First-principles data

Sc$_3$Ru$_2$Co in Cmmm, no. 65
functional: PBEsol
average volume per atom: 15.4 Å^3/atom